DFT results

- otherwise adsorbate-free Si(001)-(2×1), reaction CH(CH3)2* → H* + C3H6(g) (β-hydride elimination; the group's β H atom goes to a surface Si atom that is two bonds from its site) at the two atoms of one dimer (Si-CH(CH3)2 and Si-H), lateral cell area of 2.36 nm²: RPBE//r2SCAN+rVV10 (remark: not checked against measurements; a state with two lone dangling bonds may have a lower, spin-polarized form) E$_a$ 1.77 eV, backward barrier from the adsorbed products 0.68 eV, overall reaction barrier, maximum energy rise from any state to a subsequent state, including product desorption 1.77 eV
- hydroxylated α-cristobalite SiO$_2$(101) (4.9 OH/nm², single silanols), etch step (*O)3SiF + PF3(g) → (*O)2SiF2 + *OPF2 (PF3 breaking the Si-O back bond), 1.63 nm² slab model: r2SCAN+rVV10 (remark: this method missed its lab check on barriers) reaction barrier measured from the adsorbed initial state 2.05 eV, ΔE‡ measured from the separated reactants 1.74 eV, reverse barrier 1.34 eV, overall barrier height (largest energy of any state relative to any preceding state) 2.05 eV
- otherwise H-covered Si(001)-2×1, reaction Br* + H* → HBr(g) (recombinative desorption) at the two atoms of one dimer (Ge-Br and Ge-H), 2.36 nm² cell: r2SCAN+rVV10 (remark: this method missed its lab check on barriers; the saddle may be that of another motion) E$_a$ 2.05 eV, backward barrier from the adsorbed products 0.05 eV, overall reaction barrier, maximum energy rise from any state to a subsequent state, including product desorption 2.40 eV
- amorphous HfO$_2$ with an unpassivated surface, etch step CH3F(g) → CH3 (on 1 O) + F (on 1 Hf) (CH3F breaking its C-F bond), A = 1.19 nm² per surface cell: HSE06-D3(BJ)//r2SCAN+rVV10 (remark: not checked against measurements; one patch of a glass that a learned potential made) reaction barrier with respect to the adsorbed reactant 1.25 eV, energy of the TS referenced to the separated reactants 0.30 eV, reverse barrier 2.20 eV
- glassy Si$_3$N$_4$, reaction Si-N + NH3 → Si-NH2 + H-N of one molecule with one Si-N bond, for one 1.8 Å Si–N bond chosen for its low-energy transition state, attacked Si coordinated by 4 N, leaving N by 3 Si, Si–N–Si angles 114° and 115° to that bond: PBE0-D3(BJ) on r2SCAN+rVV10 geometries (remark: barely checked against measurements; a learned potential made the glass; other bonds change too; probably about 0.2 eV too low, to judge by coupled cluster on molecules; includes the molecule's move from another atom, where it may react more easily; the attacked bond doesn't fully break) E$_{act}$ with respect to the molecule's most favorable state next to the bond 1.70 eV
- wurtzite CoO(0001) with 5.7 bridging OH per nm² (a model of native cobalt oxide), reaction Mo(CO)6 → Mo(CO)5* + CO, slab cell with a surface area of 1.40 nm²: HSE06-D3(BJ)//r2SCAN+rVV10 (remark: r2SCAN+rVV10 missed its lab check on barriers) energy barrier with respect to the adsorbed state 1.42 eV, transition-state energy referenced to the reactants at infinite separation 0.75 eV
- clean Ru(0001), reaction C3H7O* → C3H6O + H* at a full inhibitor layer of isopropanol (bound by iPrOH → C3H7O* + ½ H2; 3.8 per nm²), slab cell with a surface area of 1.57 nm²: optB88-vdW//r2SCAN+rVV10 (remark: r2SCAN+rVV10 missed its lab check on layers' densities and losses; a higher saddle may lie on the way) E$_a$ 0.92 eV
- bare (100) face of TiN, reaction SiPh(OMe)3 → C9H13O3Si* + H* (by C-H scission, with the H going to the surface's N; SiPh(OMe)3 = trimethoxy(phenyl)silane), slab cell with a surface area of 1.16 nm²: optB88-vdW//r2SCAN+rVV10 (remark: r2SCAN+rVV10 missed its lab check on barriers; crowded by its periodic images) energy barrier with respect to the adsorbed state 1.44 eV
- amorphous Al2O3 with 7.2 OH per nm², reaction GaMe3 → GaMe2* + Me* (GaMe3 = trimethylgallium), 1.11 nm² cell: HSE06-D3(BJ)//r2SCAN+rVV10 (remark: r2SCAN+rVV10 missed its lab check on barriers; includes a surface proton's move; one patch of a glass that a learned potential made; other bonds change too; the slab has a lower form) energy barrier with respect to the adsorbed state 1.70 eV
- RuAl(110) with a terrace F coverage of 9.0 nm⁻², etch step *AlF + *F → AlF2(g) (the Al is an adatom, and takes F from the terrace), A = 1.00 nm² per surface cell: rev-vdW-DF2//r2SCAN+rVV10 (remark: not checked against measurements; its electronic state is in doubt; r2SCAN+rVV10's magnetism here may be an artefact) activation energy from the initial state 0.06 eV, backward barrier from the adsorbed product state 0.35 eV
- otherwise hydrogen-covered AlN(0001) surface, reaction Ga(CH3)3(g) + NH2* → NH(Ga(CH3)2)* + CH4(g) (exchange with a surface group; the two bonds swap partners) at a surface Al atom, 0.75 ML H coverage, H on an adjacent Al, 1.00 nm² surface cell: RPBE//r2SCAN+rVV10 (remark: not checked against measurements; a lower path may exist; the surface rearranged as it relaxed) activation energy with respect to the adsorbed reactant 1.39 eV, apparent barrier referenced to separated reactants 1.68 eV, backward barrier from the adsorbed products 2.26 eV, overall reaction barrier, maximum energy rise from any state to a subsequent state, including product desorption 1.68 eV
- otherwise H-covered GaN(0001), reaction GaH(g) + NH2* → NH(GaH2)* (insertion in a surface bond) at a surface Ga atom, H on three top atoms in four, a neighbouring Ga bears H, 1.05 nm² cell: ωB97M-V//r2SCAN+rVV10 (remark: not checked against measurements; the surface rearranged as it relaxed) activation energy with respect to the adsorbed reactant 2.95 eV, apparent barrier referenced to separated reactants 0.11 eV, reverse barrier 2.01 eV
- glassy HfAl$_2$O$_5$, reaction Al-O + H2O → Al-OH + H-O of one molecule with one Al-O bond, single typical site, bond length 1.77 Å, target Al coordination: 4 O, leaving O coordination: 2 Al and 1 Hf, angles to the bond at O: 113°, 142°: r2SCAN on r2SCAN+rVV10 geometries (remark: barely checked against measurements; a learned potential made the glass; other bonds change too; probably about 0.2 eV too low, to judge by coupled cluster on molecules; the search is unsure in glasses with a metal; includes the molecule's move from another atom, where it may react more easily; the attacked bond doesn't fully break; a higher saddle may lie on the way) E$_{act}$ with respect to the molecule's most favorable state next to the bond 0.87 eV
- otherwise adsorbate-free Ge(001)-(2×1), reaction SiH2Cl* → SiHCl* + H* (decomposition of an adsorbed fragment; the group's H moves to a surface Ge atom that is bonded to its site, and its Si atom bonds to a surface Ge atom that is bonded to its site) at neighbouring atoms of two dimers in one row (Ge-SiH2Cl and Ge-Cl), lateral cell area of 2.56 nm²: RPBE//r2SCAN+rVV10 (remark: r2SCAN+rVV10 missed its lab check on barriers; a state with two lone dangling bonds may have a lower, spin-polarized form) activation energy from the start of the reaction path 0.78 eV, reverse barrier 0.22 eV
- hydroxylated wz-ZnO(0001) with 5.6 bridging OH per nm², reaction O-H* + GaCl3 → O-GaCl2* + HCl (first ligand exchange), lateral cell area of 1.08 nm²: ωB97M-V//r2SCAN+rVV10 (remark: r2SCAN+rVV10 missed its lab check on barriers; the polar slab has an unscreened field; the saddle may be that of another motion) reaction barrier starting from an intermediate, E$_{act}$ 2.00 eV, apparent barrier referenced to separated reactants -1.89 eV, reverse activation energy from an intermediate 1.31 eV, overall reaction barrier, maximum energy rise from any state to a subsequent state, including product desorption 2.49 eV